{"compound": "TiCl₄ on fluorinated bixbyite In₂O₃(111) (3.4 bridging F/nm²)", "system": "non-dissociative adsorption, θ = 0.56 nm⁻²", "method": "ωB97M-V//r2SCAN+rVV10", "remark": "not checked against measurements; a bond of the surface opens", "adsorption energy (negative if bound) [eV]": -2.21}
{"compound": "freestanding WSe₂ monolayer with adsorbed N₂H₄", "system": "non-dissociative adsorption, θ = 0.66 nm⁻²", "method": "HSE06-D3//r2SCAN+rVV10", "remark": "not checked against measurements", "adsorption energy (negative if bound) [eV]": -0.33}
{"compound": "Hdmpd adsorbed on Ru(0001)", "system": "Hdmpd: 2,4-dimethyl-1,3-pentadiene", "method": "RPBE//rev-vdW-DF2", "remark": "the same calculation in rev-vdW-DF2 missed its lab check", "adsorption energy (negative if bound) [eV]": -0.38, "formation energy (against CH4(g) and H2(g)) [eV]": 6.87}
{"compound": "2,4-dimethyl-1,3-pentadiene adsorbed on bare Cu(111)", "system": "non-dissociative adsorption, θ = 1.14 nm⁻²", "method": "vdW-DF2", "remark": "the same calculation in r2SCAN+rVV10 missed its lab check", "adsorption energy (negative if bound) [eV]": -0.63}
{"compound": "Zr(NMe2)4 adsorbed on α-cristobalite SiO2(101) with 2.4 OSiMe3 and 2.4 OH per nm²", "system": "non-dissociative adsorption, θ = 0.61 nm⁻²", "method": "ωB97M-V//r2SCAN+rVV10", "remark": "not checked against measurements; one of several forms of this termination", "adsorption energy (negative if bound) [eV]": -0.97}
{"compound": "NH2 adsorbed on fluorinated monoclinic HfO2(-111), with 18.3 F per nm²", "system": "coverage 0.76 per nm², intact", "method": "ωB97M-V//r2SCAN+rVV10", "remark": "not checked against measurements; the surface is metastable, as it has a lower form; a bond of the surface opens", "adsorption energy (negative if bound) [eV]": -1.14}
{"compound": "TiN(111) with 1 ML NH on the next N sites and adsorbed WCl₅", "system": "non-dissociative adsorption, θ = 1.08 nm⁻²", "method": "rev-vdW-DF2", "remark": "not checked against measurements; an idealized termination", "adsorption energy (negative if bound) [eV]": -1.41}
{"compound": "ZrCp(NMe2)3 adsorbed on β-Si3N4(0001) with 6.0 F and 6.0 NH per nm²", "system": "coverage 0.67 per nm², intact", "method": "ωB97M-V//r2SCAN+rVV10", "remark": "not checked against measurements", "adsorption energy (negative if bound) [eV]": -0.80}